Simulation summary

Within transition-state theory on rev-vdW-DF2//r²SCAN+rVV10, bis(ethylcyclopentadienyl)ruthenium adsorbed on a full inhibitor layer of ethanol (bound by EtOH + OH* → C2H5O* + H2O; 5.9 per nm²) on a-HfO2 (6.7 OH/nm²) (surface cell area 1.19 nm²) (remark: not checked against measurements; one patch of a glass that a learned potential made; with estimated vibrations) is found to have an activation energy for molecular desorption from the Arrhenius equation at 250 °C of 0.60 eV, a log10(k_des/s⁻¹) for molecular desorption at 150 °C of 11.1 and a log10(k_des/s⁻¹) for molecular desorption at 250 °C of 12.5.
the polar dissociation of an isolated TaO2Cl molecule to TaOCl⁺ and O⁻ by electron impact was studied in B2GP-PLYP-D3(BJ)//ωB97X-D3(BJ) (remark: not checked against measurements), where its thermodynamic energy threshold E_thr at 0 K equals 13.54 eV.
An indium-on-gallium substitution in GaN (gallium(III) nitride) (neutral charge state, defect density 1×10²⁰ cm⁻³) was studied in PBEsol (partly with r²SCAN force constants) + T-matrix and Boltzmann transport (remark: the same calculation in r2SCAN missed its lab check), where its mean defect-induced phonon scattering rate at 1 THz equals 0.040 ns⁻¹, its mean defect-induced phonon scattering rate at 1.5 THz equals 0.26 ns⁻¹, its mean defect-induced phonon scattering rate at 2 THz equals 1.2 ns⁻¹, its mean defect-induced phonon scattering rate at 3 THz equals 27 ns⁻¹, its mean defect-induced phonon scattering rate at 4 THz equals 71 ns⁻¹ and its mean defect-induced phonon scattering rate at 6 THz equals 24 ns⁻¹.
The band of the Si-Si stretch of SiH3 bonded to Si (mixed with the motion of the slab's own bonds; one mode per cell) at the reacting site after the step SiH4(g) → SiH3* + H* (at two bonded surface atoms (bare Si and bare Si)) on otherwise H-covered Si(110) (1.3 nm² cell) was studied in PBEsol (remark: not checked against measurements; the product may have lower forms; less sure, as it couples to atoms that were held; rough, from few k-points), where its IIR per cell (in-plane, x + y) equals 10 km/mol.
The reaction O-MoOCl3* + NH3 → O-MoOCl2(NH2)* + HCl (co-reactant's ligand exchange; following O-H* + MoOCl4 → O-MoOCl3* + HCl; the grafted Mo is bonded to one O of the surface) on α-cristobalite SiO2(101) surface with a single-silanol density of 4.9 nm⁻² (1.63 nm² supercell) was studied in HSE06-D3(BJ)//r²SCAN+rVV10 (remark: not checked against measurements), where its adsorption energy before reaction (negative if bound) equals -1.08 eV, its net reaction energy including product desorption, from separated reactants to separated products equals 0.64 eV and its energy of the separated products relative to the separated reactants, at the best site found equals 0.24 eV.
Within HSE06 on r²SCAN geometries, a Zn atom (bonded to 4 O; 3.56 Å from the defect) at an O vacancy (charge +2; the missing O was bonded to 1 In and 3 Zn; nearest metals Zn at 2.0 Å, Zn at 2.0 Å, Zn at 2.3 Å, In at 2.4 Å and In at 3.3 Å) in non-crystalline In–Ga–Zn oxide with [In]:[Ga]:[Zn] = 1:1:2 (remark: such values missed their lab check; a learned potential made the glass; includes a lasting rearrangement of the glass) is found to have a C_Q (e²qQ/h) of ⁶⁷Zn of 13.1 MHz.
the reaction CH3N* → CH3* + N* on Si-terminated PtSi(011) (axes b < a < c) was studied in RPBE//rev-vdW-DF2 (remark: not checked against measurements; the surface itself rearranges), where its ΔE_rxn (species adsorbed separately) equals -0.08 eV.
Within LAK on r²SCAN geometries, an In atom (neighbours O at 2.09, 2.14, 2.17, 2.21 and 2.27 Å; nearest metal Ga at 2.97 Å; 2.28 Å from the defect) with the most spin in its sphere at an O vacancy (charge +1; the missing O was bonded to 2 In, 1 Ga and 1 Zn; nearest metals Zn at 2.1 Å, In at 2.2 Å, In at 2.3 Å, Ga at 2.5 Å and In at 3.3 Å) in amorphous In-Ga-Zn oxide (In:Ga:Zn = 1:2:1) (remark: not checked against measurements; a learned potential made the glass; the isotropic part lacks core polarization; this form is never the stable one in HSE06) is found to have an isotropic part of the ¹¹⁵In hyperfine tensor of 1390 MHz, a ¹¹⁵In A-tensor principal value (smallest by absolute value) of 1324 MHz, a ¹¹⁵In A-tensor principal value (middle by absolute value) of 1329 MHz and a largest-magnitude eigenvalue of the In-115 hyperfine matrix of 1516 MHz.
Within r²SCAN+rVV10//rev-vdW-DF2, the reaction Ta(NH)F2* → TaF2* + NH* on N-terminated ε-TaN(10-11) (remark: the same calculation in rev-vdW-DF2 missed its lab check; the saddle has no imaginary mode on a rigid slab) is found to have a forward barrier Ea,fwd, referenced to the adsorbed reactant of 0.75 eV.
Within r²SCAN+rVV10, a 5-atom Ti cluster on Ir(111) (lowest flat-lying form) is found to have a shortest Ti-Ti distance in the cluster of 3.05 Å, a nearest-neighbour distance to surface Ir of 2.31 Å, a total Bader charge of the cluster of 5.55 e, a μ_spin(cluster), Hirshfeld of 2.2 μB and an E_adh (vs. isolated cluster at its as-adsorbed geometry, positive if bound) of 24.87 eV.
Within HISS, N on O's site in amorphous Ga-Zn oxide (Ga:Zn = 1:1) (at an O site originally bonded to Ga at 1.83 Å, Zn at 1.97 Å, Zn at 2.07 Å, Zn at 2.31 Å, Fermi level at the conduction band minimum, against ½N2 and ½O2) (remark: a learned potential made the glass; not checked against measurements, and a related check on crystals missed; one site in one model) is found to have a ΔEf (charge +1) of 6.88 eV and a ΔEf (charge -1) of 3.42 eV.
Within r²SCAN+rVV10, Al-doped rutile TiO2 with 2 Al replacing Ti and 1 O vacancy per 16 formula units (lowest-energy config. found, (110) film, ε_biaxial = +2%, SG Cm, ideal rutile axes a ≤ b) (remark: not checked against measurements; the rutile cell can't hold a distortion that may lower it; for one orientation of the dopants) is found to have an a-axis length of 4.589 Å, a b of 4.589 Å, a unit-cell edge length c of 3.000 Å, a formula unit volume Vfu of 31.58 Å^3 and a largest departure of a unit-cell angle from 90° of 0.7 deg.